First-principles data

- Cs4CaMg3F12 (space group R-3m): r²SCAN static permittivity 7
- SrYbIn₂Sn₂ (space group P6̄m2): PBE energy of formation -0.4 eV per atom
- TaNiP₂ (space group Pnma): r²SCAN volume 14 Å³ per atom
- Gd(CN₂)F (space group Cmcm): r²SCAN net moment 0.0 μB per atom
- LiNO₂ (space group Imm2): HSE06 computed least direct gap 4.18 eV
- (CF₄)(ClF) (space group Pm): rev-vdW-DF2 net moment 0.0 μB per atom
- HP3-SiS₂: at 0 K, r2SCAN largest clamped Pockels coefficient r 2.80 pm/V, clamped n³r in the best direction 29.9 pm/V, largest clamped n³r over the permittivity along the field 4.29 pm/V
- L21 YCu₂In: r²SCAN density 7.66 g/cm³, energy above competing phases 42 meV/atom, cohesive energy 3.94 eV/atom, states at Fermi level 0.33 per eV per atom